Formula & Symmetry & Case & Functional & Remark & Result \\
\hline
(101)-oriented alpha-cristobalite SiO$_2$ with 4.9 Q3 Si-OH surface sites per nm² & - & band of the torsion of OH bonded to Si (one mode per cell) at the reacting site before the step O-HfBr3* + H2S → O-HfBr2(SH)* + HBr (earlier: HfBr4 binds at O-H and loses Br as HBr), 1.6 nm² surface cell & rev-vdW-DF2 & not checked against measurements & I$_{IR}$ per cell (E ⊥ surface) 0.6 km/mol \\
isolated platinum adatom on the (111) surface of nickel subjected to 1.5% tensile biaxial strain & - & - & transition-state theory on RPBE & not checked against measurements; the adatom is metastable, as it's lower once it enters or rearranges the surface & k$_{hop}$ per path along the easiest direction (T = 25 °C) 5.8e+10 s⁻¹ \\
interstitial H close to the interface between an h-BN overlayer and monolayer WSe$_2$ & - & 3.3 Å into the h-BN from interface 2, bonded to 1 N at charge +1, bonded to 2 B at charge -1, Fermi level at the VBM of monolayer WSe2, against H2 molecules & HISS & one site in one model; includes a wider rearrangement of the stack; not converged with the cell's size; not checked against measurements & formation energy of the defect with charge q = +1 0.41 eV; formation energy of the defect with charge q = 0 2.88 eV; formation energy of the defect with charge q = -1 3.69 eV \\
CdTe & - & manganese atom occupying a cadmium lattice site, dopant-favourable growth limit, (Δμ_Mn, Δμ_Cd) = (-0.23, 0) eV with respect to the elements & r2SCAN+rVV10 with HSE06 band edges & not checked against measurements & formation energy in the 0 charge state with the Fermi level at the valence band maximum 0.09 eV; defect formation energy at mid-gap 0.09 eV \\
bare Cu(100) surface & - & ordered monolayer of the phosphonic acid C11H23O3P (R-PO(OH)2 → RPO3H* + ½ H2, R = undec-10-enyl), molecules packed at 3.94 per nm², 1 to a cell & r2SCAN+rVV10 on rev-vdW-DF2 geometries & this kind of calculation missed its lab check; such changes were mostly too negative & Φ$_{coated}$ − Φ$_{uncoated}$ -1.12 eV \\
zinc-blende ZnS & F$\bar{4}$3m, cubic & vanadium atom occupying a zinc lattice site & r2SCAN with HSE06 band edges & such peaks were too low in GaN; this method missed its lab check on levels & E$_{em}$ (radiative h⁺ capture, initial charge 0) 1.45 eV \\
ligand-exchange pathway from TaBr$_5$ + TiCl$_4$ to TaBr$_4$Cl + TiBrCl$_3$ in the gas phase & - & - & PW6B95-D3(BJ) on a saddle from the learned potential OrbMol-v2 & not checked against measurements; DFT didn't confirm this saddle & relative electronic energy of the singlet TS for step 1 of 2 (separated reactants taken as zero) -28.7 kJ mol⁻¹ \\
In on Hf's site near the interface of amorphous HfO2 on amorphous InGa3Zn2O8 & - & 0.6 Å into the amorphous HfO2 from interface 2, at a site bonded to 6 O & DFT-HSE06 & one site in one model & net spin moment of the cell at charge 0 1 μ_B; d$_{min}$ of the In atom (bond to O, q = 0) 2.054 angstrom; IAO charge of the In atom, charge state 0 1.16 e; peak single-atom spin from Hirshfeld population analysis, on O, in the 0 charge state 0.50 μ_B \\
LiF(100) & - & ligand transfer F* + Si(CH3)3(OCH3) → OCH3* + SiF(CH3)3, which hands OCH3 to a top Li atom (originally bonded to 5 F), 1.18 nm² supercell & r2SCAN+rVV10 & not checked against measurements & adsorption energy before reaction (negative if bound) -0.57 eV; overall reaction energy for the lowest-energy surface structure found, separated reactants to separated products 0.47 eV \\
glassy ZrSiO$_4$ & - & one N2 molecule, transition state at a single cell's bottleneck: centre to nearest atom of the empty glass 1.91 Å, shortest guest–glass separation N···O 2.21 Å & r2SCAN+rVV10 & a learned potential made the glass; bonds of the glass change; what the saddle joins is unconfirmed; the barrier is only a lower bound for its path & ω$_{harm}$ of the guest (highest mode, fixed host) 2390 cm⁻¹; 2nd highest harmonic frequency from the guest-only partial Hessian 440 cm⁻¹; guest harm. vib. freq. (3rd highest, glass fixed) 340 cm⁻¹; ω$_{harm}$ of the guest (4th highest mode, fixed host) 320 cm⁻¹; ω$_{harm}$ of the guest (5th highest mode, fixed host) 240 cm⁻¹ \\
Si$_2$N$_2$O & Cmc2$_1$, orthorhombic & vanadium atom occupying a silicon lattice site, charge -2, spin 3/2, about C1 symmetry, nucleus: Si with 1 O at 1.64 Å and 3 N at 1.65 to 1.75 Å, 3.06 Å from the atom with the most spin & DFT-HSE06 & the isotropic part lacks core polarization & ²⁹Si isotropic hyperfine coupling constant -8.05 MHz; A$_{dip}$(²⁹Si) (A∥ = A$_{iso}$ + 2A_dip) -0.53 MHz \\
amorphous In-Ga oxide (In:Ga = 1:2) & - & O atom (neighbours Ga at 1.85 Å (which has 4 O), Ga at 1.98 Å (5 O), In at 2.13 Å (5 O); 3.13 Å from the defect) at an O vacancy (charge 0; the missing O was bonded to 4 In; nearest metals In at 1.9 Å, In at 2.1 Å, In at 2.2 Å, Ga at 3.3 Å and In at 3.6 Å) & LAK with a full core hole on r2SCAN geometries & such values missed their lab check; a learned potential made the glass & oxygen K-edge absorption threshold shift ΔE relative to the same atom in the absence of the defect -0.33 eV; O K-edge NEXAFS centroid shift referenced to the same atom without the defect 0.14 eV \\
Mn in place of Si at the coincidence-lattice heterointerface of C54 TiSi$_2$(001) and a graphene bilayer & - & 1 solute/0.59 nm², 1:4 surface cells, twisted by 0.1°, graphene strained by -2.8% and -3.4% in plane, shortest axis a and longest c & r2SCAN+rVV10 & not checked against measurements; an idealized interface, with no sites tried inside the graphene & lowest segregation energy, referenced to a substitutional site in bulk TiSi$_2$ (negative values favour segregation) -1.83 eV \\
Ni diffusion along the symmetric tilt grain boundary of hcp Ru with boundary plane (10$\bar{1}$2) and tilt axis [1$\bar{2}$10] & - & - & DFT-r2SCAN & this method missed its lab check & E$_m$ of the substitutional Ni–Ru vacancy pair along [1$\bar{2}$10] 2.58 eV; E$_m$ of the substitutional Ni–Ru vacancy pair along [10$\bar{1}$$\bar{1}$] 2.68 eV; barrier to nickel migration by an interstitial or interstitialcy mechanism along [1$\bar{2}$10] 0.75 eV \\
reaction NiCp(NO)* → Ni(Cp)* + NO* on Ni/Si-terminated NiSi(111) precovered with 5.2 CH3 per nm² & - & supercell area of 1.16 nm² & r2SCAN+rVV10//rev-vdW-DF2 & the same calculation in rev-vdW-DF2 missed its lab check on clean surfaces' barriers; the layer rearranges into a higher form than its reference, and a lower one may exist; an adsorbed state may be short-lived & activation energy from the adsorbed reactant 0.27 eV \\
hexagonal BN & - & boron-on-nitrogen antisite defect, at the measured lattice, charge +1, spin 1/2, about C1 symmetry, nucleus: N with 3 B at 1.44 to 1.47 Å, 2.81 Å from the atom with the most spin & r2SCAN on HSE06 geometries & the state is in doubt & ¹⁴N nuclear quadrupole coupling constant -0.41 MHz; integrated spin magnetization in the atom's Voronoi volume 0.037 electrons \\
interstitial H in non-crystalline In-Ga oxide of metal ratio In:Ga = 1:5 & - & simulation cell of 180 atoms, sample ID 2 & r2SCAN + transition-state theory & a learned potential made the glass; the activation energy is too high, to judge by measurements & log10 D$_0$ (cm²/s), q = +1, 100–400 °C -1.7 \\
amorphous GeSe & - & reaction Ge-Se + H2O → Ge-OH + H-Se of one molecule with one Ge-Se bond, at one 2.37 Å bond picked as typical, with the attacked Ge bonded to 2 Se and 2 Ge, and the leaving Se to 2 Ge at an angle of 107° to the bond & r2SCAN on r2SCAN+rVV10 geometries & the same calculation in r2SCAN+rVV10 missed its lab check on reaction energies; a learned potential made the glass & ΔE$_{rxn}$ (vs. free molecule + empty glass, negative = favourable) 1.16 eV \\
GaN & - & fluorine–lithium defect pair (F$_{\mathrm{N}}$–Li$_{\mathrm{Ga}}$), spin-1/2 center with charge +1, near-Cs symmetry & r2SCAN on HSE06 geometries & - & summed spin population Σρ(F) 0.00 electrons; summed spin population Σρ(Ga) -0.03 electrons; summed spin population Σρ(Li) 0.02 electrons; summed spin population Σρ(N) 1.00 electrons \\
sapphire (Al$_2$O$_3$) & - & gallium–vacancy defect pair (Ga$_{\mathrm{Al}}$–V$_{\mathrm{O}}$), charge +1, spin 1/2, about C1 symmetry, nucleus: Ga with 5 O at 1.90 to 2.06 Å, part of the defect and with the most spin & DFT-HSE06 & this charge is never the stable one; the isotropic part lacks core polarization & ⁶⁹Ga principal hyperfine coupling constant (smallest in magnitude) 1221 MHz; intermediate-magnitude principal value of the ⁶⁹Ga hyperfine tensor 1222 MHz; ⁶⁹Ga principal hyperfine coupling constant (largest in magnitude) 1390 MHz \\
indium gallium oxide (amorphous, 1 In per 1 Ga) & - & In atom (bonded to 5 O; 3.66 Å from the defect) at interstitial H (charge -1; as a hydroxyl; nearest metals Ga at 2.3 Å, In at 2.6 Å, In at 2.7 Å, Ga at 2.7 Å and Ga at 2.7 Å) & DFT-r2SCAN & not checked against measurements; a learned potential made the glass; metals trap two of the electrons, and in HSE06 such forms are almost never as stable as charge +1; includes a lasting rearrangement of the glass; without the cell's charged background, about 0.2 eV higher per unit of positive charge; with the core hole its sign may differ & initial-state contribution to the In 1s binding energy shift from the average over In atoms in the defect-free film 0.21 eV; initial-state contribution to the In 1s binding energy shift, referenced to the same atom with no defect present 0.21 eV \\
Si & Fd$\bar{3}$m, cubic & ordered alloy formed by replacing 1 out of every 16 Si atoms with Mg, cell formula Si$_{15}$Mg, SG F$\bar{4}$3m, charge 0, shear plane (111), shear direction [11$\bar{2}$], other σ$_{ij}$ = 0 & DFT-PBEsol & not checked against measurements; the structure may change to another form before the highest stress; the unstrained cell is only metastable, so the peak may mark the guest's rearrangement and not the crystal's failure; earlier instabilities weren't tested & γ$_{eng}$ at τ$_{peak}$ 19.2 %; change in ideal shear strength relative to the pure host -45.0 % \\
(2×1)-reconstructed Ge(100) surface with each dimer atom capped by a single H & - & etch step (*Ge)GeF3 + HF(g) + NH3(g) → *GeH + GeF4(g) + NH3(g) (HF breaking the last Ge-Ge back bond, with NH3 as the proton's relay; once the site has reacted with 2 HF), cell area 1.28 nm² & r2SCAN+rVV10 & may include the relief of strain in an etched pit & bond length d_Ge–H in the product for the bond formed in the reaction 1.54 angstrom \\
monoclinic HfO$_2$ & - & sulfur–silicon defect pair (S$_{\mathrm{O}}$–Si$_{\mathrm{Hf}}$), charge -1, spin 1/2, on the O site with 4 Hf at a mean 2.20 Å, about C1 symmetry, nucleus: O with 1 Si at 1.70 Å and 2 Hf at 2.12 to 2.13 Å, 1.7 Å from the atom with the most spin & DFT-HSE06 & this charge is never the stable one & isotropic ¹⁷O hyperfine constant A$_{iso}$ -57.3 MHz; anisotropic ¹⁷O hyperfine coupling constant b (A∥ = a + 2b) -7.05 MHz; ¹⁷O quadrupole coupling constant 2.50 MHz; asymmetry parameter η 0.76; integrated spin magnetization in the atom's Voronoi volume 0.050 electrons; N$_s$↑ − N$_s$↓ in the atom's PAW sphere 0.006 electrons \\
glassy As$_2$Se$_3$ & - & reaction Se-Se + H2 → Se-H + H-Se of one molecule with one Se-Se bond, typical single bond, r = 2.36 Å, attacked Se (1 Se, 1 As), leaving Se (1 Se, 1 As, 108° to the bond) & r2SCAN+rVV10 & barely checked against measurements; a learned potential made the glass; other bonds change too; probably about 0.2 eV too low, to judge by coupled cluster on molecules & energy of the transition state with respect to the separated reactants (free molecule and glass) 1.50 eV; barrier height from the molecule's lowest-energy configuration adjacent to the bond 0.95 eV \\
GaP & - & nitrogen–hydrogen defect pair (N$_{\mathrm{P}}$–H$_{\mathrm{i}}$), charge +1, C3v symmetry, local vibrational mode: the highest of 4, mainly a stretch of N-H & DFT-r2SCAN & - & harmonic frequency 3327 cm⁻¹; harmonic frequency calculated in the 64-atom host supercell with one k-point 3350 cm⁻¹; ω$_{harm}$ (defect H → D) 2429 cm⁻¹; harmonic LVM frequency (defect nitrogen as ¹⁵N instead of ¹⁴N) 3320 cm⁻¹ \\
AlN & - & germanium–lithium defect pair (Ge$_{\mathrm{Al}}$–Li$_{\mathrm{Al}}$), charge 0, spin 1/2, about Cs symmetry, nucleus: Ge with 4 N at 1.82 to 1.89 Å, part of the defect, 4.93 Å from the atom with the most spin & DFT-HSE06 & the isotropic part lacks core polarization & principal HFCC A(⁷³Ge), smallest in magnitude -0.02 MHz; intermediate-magnitude principal value of the ⁷³Ge hyperfine tensor -0.05 MHz; largest-magnitude principal value of the ⁷³Ge hyperfine tensor -0.36 MHz \\
OH⁻ attack on SiH(SiH$_3$)F-H (a cluster representing silicon) with Si–H cleavage in water & - & 1 M etchant, 3 more waters treated explicitly, associative channel, distinct from the lowest-lying path found & ωB97M-V/C-PCM//B3LYP-D4 & this method missed its lab check; rough, as a constrained structure stands in for a saddle & effective activation Gibbs energy at 25 °C (maximum rise above the lowest preceding minimum, reactants included) 49.9 kJ mol⁻¹ \\
amorphous oxide with a metal composition of In:Ga:Zn = 3:2:1 & - & Zn atom (neighbours O at 1.93, 1.97 and 2.03 Å; H at 1.64 Å; nearest metal Zn at 3.12 Å; 1.64 Å from the defect) at an O vacancy holding one H (charge +1; as H on metal; the missing O was bonded to 1 In, 1 Ga and 1 Zn; nearest metals Ga at 1.8 Å, Zn at 1.9 Å, In at 2.3 Å, Ga at 3.2 Å and Ga at 3.5 Å) & DFT-r2SCAN & such values missed their lab check; a learned potential made the glass & ⁶⁷Zn NMR quadrupolar coupling parameter C_Q 18.5 MHz; electric field gradient asymmetry parameter 0.75 \\
gaseous SnBr3 & - & name: tin tribromide & binary-encounter-Bethe (BEB) theory on G0W0 levels//ωB97X-D3(BJ) & not checked against measurements & energy of the electron-impact ionisation cross-section maximum 58 eV \\
CuAu-ordered Ga$_{0.5}$Al$_{0.5}$As & - & manganese at an interstitial site, ordered alloy, elemental reference states for all atomic chemical potentials & rev-vdW-DF2 with HSE06 band edges & a lower state may be missing; not checked against measurements & defect formation energy at mid-gap 2.19 eV; most stable charge state with the Fermi level at midgap 1 e \\
thermal ALD of Ir on Ir(211) using CpIr(C2H4)2 and NH$_3$ & - & doses: 10 Pa for 2 s then 100 Pa for 10 s, with 5 s purges & a mean-field microkinetic model on optB88-vdW//rev-vdW-DF2 (worse than guessing on published processes) & this model missed its lab check; every site acts as a step edge in the model; the precursor already loosens a ligand as it lands; the model has no sink for the precursor's carbon, so any that stays limits growth; self-limited growth & net Ir GPC at 300 °C 8.7 atoms/nm²; net Ir GPC at 400 °C 5.9 atoms/nm² \\